Calculated properties

| Compound | System | Functional | Remark | Result |
|---|---|---|---|---|
| hydroxylated (101) face of α-cristobalite (SiO2) bearing 4.9 Q³ silanols per nm² | etch step (*O)3Si(CH3) + OH(g) → (*O)3Si(CH2•) + H2O(g) (OH• taking H), periodic slab with a lateral area of 1.63 nm² | HSE06-D3(BJ)//r²SCAN+rVV10 with a CCSD(T) cluster correction | not checked against measurements | ΔE_ads prior to reaction (< 0 when bound) -0.42 eV; ΣE(isolated products) − ΣE(isolated reactants) -0.68 eV; energy of reaction from infinitely separated reactants to surface-bound products prior to desorption -1.29 eV; desorption energy of the gas-phase product 0.62 eV |
| H-terminated Ge(110) (one H per surface Ge atom) | etch step (*Ge)(*GeH)GeF2 + H2O(g) → (*Ge)GeF2(OH) + *GeH2 (H2O breaking the Ge-Ge chain bond; once the site has reacted with 1 HF), periodic slab with a lateral area of 1.36 nm² | RPBE//r²SCAN+rVV10 | not checked against measurements | ΔE_ads prior to reaction (< 0 when bound) -0.04 eV; energy of the product state with respect to the non-interacting reactants 1.00 eV |